Task: estimate the r²SCAN result for a neutral Ca antisite on the Sn site (next to 8 Ca and 2 Sn) in Sn3MgCa4 (space group C2/c, #15) (cell size N_atoms = 32) (remark: doubtful).
Answer: DOS near EF (about ±0.4 eV) 0.225 states/eV per atom

Task: estimate the optPBE-vdW result for L12 Ni3Ge (space group Pm-3m, #221).
Answer: DOS near EF (about ±0.4 eV) 0.688 states/eV per atom

Task: estimate the GGA-PBEsol result for Mo7V (space group R-3m, #166).
Answer: DOS near EF (about ±0.4 eV) 0.569 states/eV per atom

Task: estimate the vdW-DF2 result for substitutional Au on the Ag site (site 3 of 4) in Cu5Ag4 (space group P3m1, #156) (3.57% Au-doped).
Answer: DOS near EF (about ±0.4 eV) 0.303 states/eV per atom

Q: What does GGA-PBEsol give for a neutral Ba vacancy in BaZnIn6 (space group P4/mmm) (32-atom cell)?
A: The DOS near EF (about ±0.4 eV) is 0.316 states/eV per atom.

Task: estimate the HSE12 result for Rh4BaSi4 (space group I4/m, #87).
Answer: DOS near EF (about ±0.4 eV) 0.255 states/eV per atom

Task: estimate the HSE result for substitutional Li on the Al site (site 1 of 3) in Al2Ti (space group Cmmm, #65) (1 of 24 replaced).
Answer: DOS near EF (about ±0.4 eV) 0.370 states/eV per atom

Q: What does HSE give for AlZn2Ca5 (space group Fmmm, #69)?
A: The DOS near EF (about ±0.4 eV) is 0.584 states/eV per atom.

Q: What does GGA-PBEsol give for U2Co2Sn (space group P4/mbm)?
A: The DOS near EF (about ±0.4 eV) is 2.039 states/eV per atom, the spin polarization near the Fermi level is 36.52 % and the maximum spin magnetic moment on a single atom is 0.652 μ_B.

Task: estimate the optB86b-vdW result for a neutral Ta vacancy (11-fold site) in Ni4Ta5P4 (space group P-1, #2) (cell size N_atoms = 26).
Answer: DOS near EF (about ±0.4 eV) 0.502 states/eV per atom

Q: What does GGA-PBEsol give for a neutral O vacancy (next to 1 Nb and 1 Sc) in Nb3ScBa4O12 (space group Im-3m, #229) (cell size N_atoms = 40)?
A: The DOS near EF (about ±0.4 eV) is 0.299 states/eV per atom.

Task: estimate the HSEsol result for CdMo11Ir4 (space group Immm) (close pair).
Answer: DOS near EF (about ±0.4 eV) 0.778 states/eV per atom

Q: What does r²SCAN give for a neutral Mo vacancy in Ta3Mo (space group P-1) (32-atom cell)?
A: The DOS near EF (about ±0.4 eV) is 1.028 states/eV per atom.

Task: estimate the r²SCAN result for V2Fe2PtNi3 (space group I4mm).
Answer: DOS near EF (about ±0.4 eV) 0.763 states/eV per atom, spin polarization near the Fermi level -10.81 % and maximum spin magnetic moment on a single atom 3.014 μ_B

Q: What does BEEF-vdW give for a neutral La vacancy (12-fold site) in La2Pd5Ge2 (space group P4/mmm) (36-atom cell)?
A: The DOS near EF (about ±0.4 eV) is 0.539 states/eV per atom.

Task: estimate the TM result for Cu2CoTi2 (space group I4/mmm, #139).
Answer: DOS near EF (about ±0.4 eV) 0.992 states/eV per atom

Q: What does r²SCAN give for Sc3Si5 (space group P-62m)?
A: The DOS near EF (about ±0.4 eV) is 0.334 states/eV per atom.

Task: estimate the GGA-PBEsol result for RhIrSr2O8 (space group C2, #5).
Answer: DOS near EF (about ±0.4 eV) 0.776 states/eV per atom and energy of mixing ΔE_mix (reference states: SrIrO4 and SrRhO4, both in space group C2/c) -10.23 meV per atom

Task: estimate the r2SCAN+SOC result for Sc8AsP3Sb4 (space group I4/mmm).
Answer: DOS near EF (about ±0.4 eV) 0.132 states/eV per atom and energy of mixing ΔE_mix (reference states: Sc2AsSb and Sc2PSb, both in space group P4/mmm) -0.395 meV per atom

Task: estimate the mBEEF result for a neutral Nb antisite on the Ta site in Nb3TaC2 (space group Pmn21, #31) (cell size N_atoms = 24).
Answer: DOS near EF (about ±0.4 eV) 0.367 states/eV per atom

Q: What does GGA-PBEsol give for Sn substituting for Fe in L12 Fe3Pt (space group Pm-3m) (1 in 24)?
A: The DOS near EF (about ±0.4 eV) is 1.167 states/eV per atom, the spin polarization near the Fermi level is -25.13 %, the total magnetization of the cell is 60.38 μ_B and the maximum spin magnetic moment on a single atom is 2.710 μ_B.

Q: What does r²SCAN give for substitutional Fe on the Rh site in SnPtRhSc (space group I-4m2, #119) (1 of 8 replaced)?
A: The DOS near EF (about ±0.4 eV) is 0.417 states/eV per atom.

Q: What does HSE give for substitutional Pb on the In site (4-fold site) in SnIn2CuAu2 (space group P-4m2, #115) (1 of 8 replaced)?
A: The DOS near EF (about ±0.4 eV) is 0.319 states/eV per atom.

Task: estimate the HSE result for substitutional Na on the Ta site in 1T-tantalum disulphide (space group P-3m1, #164) (11.1% Na-doped).
Answer: DOS near EF (about ±0.4 eV) 0.299 states/eV per atom